Calculations on P substituting for Al at the metastable form of the coincidence interface of IrAl(110) with O-terminated α-quartz SiO2(0001) (one solute atom per 1.27 nm², matched at 10:6 surface cells, rotated by 0°, SiO2 strained by 1.4% and -0.6%) with r2SCAN (remark: not checked against measurements; an idealized interface, with no sites tried inside the SiO2; the partner has distorted; the clean interface may be only metastable; the host has moments that may be an artifact; the conductor would break within itself first; the fracture surfaces are metastable; the bare oxygen-rich face may have a lower form) yield an E_seg,FS (substitutional site in bulk IrAl, solute on the IrAl fracture surface, negative if favourable) of -5.12 eV.
With r2SCAN, we obtain for Cl in place of Ir at the IrAl(110) / TaN(0001) (WC-type, Ta-terminated) coincidence interface (one solute atom per 1.14 nm², matched at 9:16 surface cells, rotated by 5.9°, TaN strained by -0.4% and -4.2%) (remark: not checked against measurements; an idealized interface, with no sites tried inside the TaN; the host has moments that may be an artifact; the conductor would break within itself first) an E_seg,FS (substitutional site in bulk IrAl, solute on the IrAl fracture surface, negative if favourable) of -5.30 eV.